crystal & symmetry & system & method & remark & result \\
\hline
ZnTe (zinc telluride) & R$\bar{3}$m, rhombohedral & neutral V$_{\mathrm{Te}}$ center, Te-rich case, periodic cell with 28 atoms & r2SCAN+D3(BJ) & - & defect formation energy 2.47 eV \\
Ni-Pd-In-Sn compound Ni$_{3}$Pd$_{3}$InSn & Pm, monoclinic & - & OFR2 & doubtful: it includes the strain energy of another functional's geometry & mixing energy relative to Ni$_{6}$InSn and Pd$_{6}$InSn in the P$\bar{6}$m2 structure 45.03 meV atom⁻¹ \\